{"formula": "Fe-Ni compound Fe3Ni7", "sg": "C2/m", "case": "(1 1 0) surface, d_slab = 13.4 Å", "xc": "PBEsol", "total magnetic moment per atom [μ_B/atom]": 1.28}
{"formula": "BiSbSeTe2", "case": "nanosheet", "xc": "r2SCAN", "electron affinity [eV]": 4.41}